Simulation summary

Task: estimate the the filling of voids (r2SCAN) result for wolframite-type ScTaO4 (element: Li).
Answer: moles of Li atoms taken up per mole of host formula units 1

Q: What does the filling of voids (a learned potential's choice of filling) give for the titanium vanadium oxide TiV2O4 (P-1) (element: Li)?
A: The moles of Li atoms taken up per mole of host formula units is 1.

Task: estimate the the filling of voids (a learned potential's choice of filling) result for the nickel oxide Ni7O8 (Fm-3m) (element: Li).
Answer: moles of Li atoms taken up per mole of host formula units 1

Task: estimate the the filling of voids (a learned potential's choice of filling) result for murdochite-type Ni6MnO8.
Answer: moles of Li atoms taken up per mole of host formula units 1

Task: estimate the the filling of voids (r2SCAN) result for orthorhombic Sc2Mo3O12 (element: Li).
Answer: moles of Li atoms taken up per mole of host formula units 0.5